Simulation summary

additional ruthenium atom in the amorphous La2Si2O7 matrix, charge +3, Fermi level at the gap centre, ⟨lowest-energy site⟩ averaged over the simulation cells by PBEsol on r2SCAN geometries (remark: not checked against measurements; a learned potential made the glass; the glass settled further in some cells) => solution energy with bulk ruthenium as the reference state 3.99 eV, solution energy relative to a free Ru atom -3.77 eV
TiN in Fm-3m, Ag on N's site by optB86b-vdW on r2SCAN geometries (remark: not checked against measurements) => E_sol(Ag) vs. bulk Ag and N2 8.58 eV
cubic Al3Sc in Pm-3m, Fe_Al, chemical potentials bounded by the elemental phases or spontaneous vacancy formation, competing compounds not considered by DFT-r2SCAN (remark: not checked against measurements) => dissolution energy of Fe from bulk Fe (Al-rich) 0.48 eV, dissolution energy of Fe from bulk Fe (Sc-rich) -0.18 eV
amorphous SiO2 (low density), one Xe atom, at the minimum-energy site of one simulation cell, centre 3.7 Å from the closest atom of the guest-free glass, closest contact Xe···O = 3.71 Å by PBE0-D3(BJ) on r2SCAN+rVV10 geometries (remark: not checked against measurements; the glass is a bond-switching model) => solution energy E_sol (gas-phase reference, negative = bound) -0.43 eV
organosilicate glass (SiCOH) with CH3/Si = 2/3 (Si27C18O45H54 model), one HCl molecule, at the minimum-energy site of one simulation cell, centre 2.92 Å from the closest atom of the guest-free glass, closest contact H···O = 1.91 Å by r2SCAN on r2SCAN+rVV10 geometries (remark: not checked against measurements; the glass is a bond-switching model) => solution energy E_sol (gas-phase reference, negative = bound) -0.24 eV
AlN with an amorphous structure, one H2 molecule, at the minimum-energy site of one simulation cell, centre 2.36 Å from the closest atom of the guest-free glass, closest contact H···N = 2.20 Å by r2SCAN+rVV10 (remark: not checked against measurements; a learned potential made the glass; for the intact gas, which may also react with the glass) => solution energy E_sol (gas-phase reference, negative = bound) 0.63 eV, zero-point energy correction to the solution energy 0.17 eV
additional copper atom in the amorphous SrTiO3 matrix, charge +2, Fermi level at the gap centre, ⟨lowest-energy site⟩ averaged over the simulation cells by DFT-r2SCAN (remark: not checked against measurements; a learned potential made the glass) => solution energy with bulk copper as the reference state 0.71 eV, solution energy relative to a free Cu atom -3.19 eV
hexagonal TaN in P-62m, Cl_i, preferred site, Cl from HCl with H2 evolution by PBEsol on rescaled r2SCAN geometries (remark: not checked against measurements; the small cell strains the interstitial, raising its energy) => solution energy without ZPE correction 7.32 eV, heat of solution with the ZPE correction calculated in r2SCAN 7.34 eV
amorphous SiO2 with one OH group per six Si atoms (Si36O75H6 model), one He atom, at one cell's lowest site, centred 3.2 Å from the nearest atom of the undisturbed glass, closest contacts He to O 3.20 Å and He to O 3.35 Å by rev-vdW-DF2 on r2SCAN+rVV10 geometries (remark: not checked against measurements; the glass is a bond-switching model) => solution energy E_sol (gas-phase reference, negative = bound) -0.06 eV
amorphous HfSiO4, one H2O molecule, at one cell's lowest site, centred 2.44 Å from the nearest atom of the undisturbed glass, closest contact H to O 1.57 Å by rev-vdW-DF2 on r2SCAN+rVV10 geometries (remark: not checked against measurements; a learned potential made the glass; bonds of the glass change; for the intact gas, which may also react with the glass) => solution energy E_sol (gas-phase reference, negative = bound) -1.25 eV
hydrogenated amorphous silicon carbide (SiC:H) with 42% H (modelled as Si40C44H60), one Kr atom, at one cell's lowest site, centred 2.23 Å from the nearest atom of the undisturbed glass, closest contact Kr to H 2.48 Å by r2SCAN on r2SCAN+rVV10 geometries (remark: not checked against measurements; the glass is a bond-switching model) => solution energy E_sol (gas-phase reference, negative = bound) 0.54 eV
additional gold atom in the amorphous Ti42Si8N50 matrix, relaxed from the largest voids, site-averaged by PBEsol on r2SCAN geometries (remark: not checked against measurements; a learned potential made the glass; the glass settled further at some sites) => solution energy with bulk gold as the reference state 0.38 eV
orthorhombic MoN in Pnma, Co_Mo, chemical potentials bounded by the elemental phases or spontaneous vacancy formation, competing compounds not considered by optB86b-vdW on r2SCAN geometries (remark: not checked against measurements; the perfect host can distort, which makes this less sure) => dissolution energy of Co from bulk Co (Mo-rich) 1.59 eV, dissolution energy of Co from bulk Co (N-rich) 0.51 eV
tetragonal Ta4N3 in I4/mmm, Ru_i, alloy with an ordered atomic arrangement by RPBE on r2SCAN geometries (remark: not checked against measurements) => impurity formation energy of Ru with μ_Ru = E_bulk(Ru) 5.71 eV
tetragonal TiAlN2 in I4_1/amd, Ru_N, alloy with an ordered atomic arrangement by optB86b-vdW on r2SCAN geometries (remark: not checked against measurements) => E_sol(Ru) vs. bulk Ru and N2 9.03 eV
trigonal W2C in P-31m, Ag_C, lowest of the nonequivalent sites, elemental-reference or zero-vacancy-energy bounds for the rich limits, equilibrium with other compounds disregarded by RPBE on r2SCAN geometries (remark: not checked against measurements) => dissolution energy of Ag from bulk Ag (W-rich) 6.19 eV, dissolution energy of Ag from bulk Ag (C-rich) 6.29 eV
a-SiO2 (1 OH : 6 Si) with a single Ru interstitial, charge -1, Fermi level at the gap centre, ⟨lowest-energy site⟩ averaged over the simulation cells by HSE06 on r2SCAN geometries (remark: not checked against measurements; the glass is a bond-switching model) => solution energy relative to a free Ru atom 0.36 eV
cubic CoSi2 in Fm-3m, Al_Co by optB86b-vdW on r2SCAN geometries (remark: not checked against measurements) => defect formation energy of dissolved Al, chemical potentials fixed by bulk Al and bulk Co 2.37 eV
extra cadmium atom in CH2-bridged organosilicate glass (SiCOH) with a CH2 bridge fraction of 0.25, charge +1, Fermi level at the gap centre, ⟨lowest-energy site⟩ averaged over the simulation cells by PBEsol on r2SCAN geometries (remark: not checked against measurements; the glass is a bond-switching model) => solution energy with bulk cadmium as the reference state 2.55 eV, solution energy relative to a free Cd atom 1.35 eV
threefold-coordinated (sp²) amorphous BN, one NH3 molecule, at the minimum-energy site of one simulation cell, centre 2.03 Å from the closest atom of the guest-free glass, closest contact N···B = 1.53 Å by r2SCAN on r2SCAN+rVV10 geometries (remark: not checked against measurements; the glass is a bond-switching model; bonds of the glass change; for the intact gas, which may also react with the glass) => solution energy E_sol (gas-phase reference, negative = bound) -2.61 eV
HfO2 with an amorphous structure, one H2 molecule, at the minimum-energy site of one simulation cell, centre 2.14 Å from the closest atom of the guest-free glass, closest contact H···O = 2.08 Å by rev-vdW-DF2 on r2SCAN+rVV10 geometries (remark: not checked against measurements; a learned potential made the glass; bonds of the glass change; for the intact gas, which may also react with the glass) => solution energy E_sol (gas-phase reference, negative = bound) 0.32 eV
additional vanadium atom in the amorphous Ta4N5 matrix, relaxed from the largest voids, site-averaged by PBEsol on r2SCAN geometries (remark: not checked against measurements; a learned potential made the glass; the glass settled further at some sites) => solution energy with bulk vanadium as the reference state -0.48 eV
amorphous SiCN:H dielectric whose H atomic fraction is 39% (represented by Si36N22C28H54), one NH3 molecule, at the minimum-energy site of one simulation cell, centre 2.35 Å from the closest atom of the guest-free glass, closest contact N···H = 2.24 Å by PBE0-D3(BJ) on r2SCAN+rVV10 geometries (remark: not checked against measurements; the glass is a bond-switching model) => solution energy E_sol (gas-phase reference, negative = bound) -0.45 eV
interstitial Mo atom in phosphosilicate glass with P/Si ratio 1/8, charge +1, Fermi level at the gap centre, ⟨lowest-energy site⟩ averaged over the simulation cells by HSE06 on r2SCAN geometries (remark: not checked against measurements; the glass is a bond-switching model; this method may prefer other sites) => solution energy relative to a free Mo atom -1.99 eV
cubic Pd in Fm-3m, C bound to a monovacancy, relative to the vacancy-free host, C adjacent to 5 Pd, CH4 as C source and H2 as by-product by r2SCAN+rVV10 on rescaled r2SCAN geometries (remark: not checked against measurements; run without spin, though r2SCAN would give the crystal moments; a site further from the vacancy may bind it more) => solution energy without ZPE correction 2.94 eV, heat of solution with the ZPE correction calculated in r2SCAN 2.38 eV
an extra Ca atom in amorphous Si4O5N2, charge +2, Fermi level at mid-gap, mean over cells' lowest sites by r2SCAN+rVV10 on r2SCAN geometries (remark: not checked against measurements; a learned potential made the glass) => solution energy with bulk calcium as the reference state -1.85 eV, solution energy relative to a free Ca atom -4.08 eV
ditantalum nitride (Ta₂N) in No. 162, Au-on-N substitution, most stable of the symmetry-inequivalent sites, chemical-potential limits from the pure elements or the onset of spontaneous vacancies, other compounds neglected by RPBE on r2SCAN geometries (remark: not checked against measurements) => dissolution energy of Au from bulk Au (Ta-rich) 5.65 eV, dissolution energy of Au from bulk Au (N-rich) 8.00 eV
amorphous SiOCN network in which 11% of the atoms are hydrogen (simulation cell Si40O40N18C10H14), one CO molecule, at the minimum-energy site of one simulation cell, centre 3.03 Å from the closest atom of the guest-free glass, closest contact O···H = 2.67 Å by r2SCAN on r2SCAN+rVV10 geometries (remark: not checked against measurements; the glass is a bond-switching model; for the intact gas, which may also react with the glass) => solution energy E_sol (gas-phase reference, negative = bound) -0.12 eV
interstitial Mo in a-Si:H with 10 at.% H, charge +1, Fermi level at the gap centre, ⟨lowest-energy site⟩ averaged over the simulation cells by DFT-r2SCAN (remark: not checked against measurements; a learned potential made the glass; charge or spin leaves the guest in some cells; the glass settled further in some cells) => solution energy with bulk molybdenum as the reference state 0.60 eV, solution energy relative to a free Mo atom -5.01 eV
additional tungsten atom in the amorphous TiSi matrix, relaxed from the largest voids, site-averaged by RPBE on r2SCAN geometries (remark: not checked against measurements; a learned potential made the glass) => solution energy with bulk tungsten as the reference state 0.40 eV
tetragonal TiAl3 in I4/mmm, La_Ti, chemical potentials bounded by the elemental phases or spontaneous vacancy formation, competing compounds not considered by RPBE on r2SCAN geometries (remark: not checked against measurements) => dissolution energy of La from bulk La (Ti-rich) 2.39 eV, dissolution energy of La from bulk La (Al-rich) 0.84 eV
hexagonal TaSi2 in P6_222, Cu_Si by DFT-r2SCAN (remark: not checked against measurements) => defect formation energy of dissolved Cu, chemical potentials fixed by bulk Cu and bulk Si 0.76 eV